compound & symmetry & method & calculated band gap [eV] \\
\hline
MnGe16MoSi6O48 & P1 & r²SCAN & 0.49 \\